Computed values

rhombohedral Al2 As5 Ga2 In1 (space group No. 160), tin on the gallium site (Sn_Ga) (site 1 of 2), 25% Sn; DFT (PBEsol) (remark: doubtful); total magnetization of the cell 0.362 μ_B; highest spin magnetic moment among all atomic sites 0.052 μ_B
tetragonal AlNbO4 (aluminium niobate) (space group No. 119), neutral aluminum-on-niobium antisite defect (Al_Nb), 30-atom cell, from the pure elements; DFT (r2SCAN); E_f 3.43 eV
tetragonal Ru2 Si1 Zn1 (space group No. 123); RPBE; D(E) averaged from about 0.2 eV below to about 0.2 eV above EF 0.885 states/eV per atom; Fermi velocity averaged over the Fermi surface 3.870 10⁵ m/s
AlSb (space group F-43m), (110) surface, 11.0 Å film; DFT (r2SCAN); computed energy gap 0.82 eV [observed: bulk AlSb (zincblende, F-43m): band gap = 1.58 eV (300 K)]